Simulation summary

According to HSE06, the (101) surface of Sc3Pt2In [P4/mmm] (12.6 Å film) (remark: doubtful: it includes the strain energy of another functional's geometry) has a γ_surf of 1.47 J m⁻².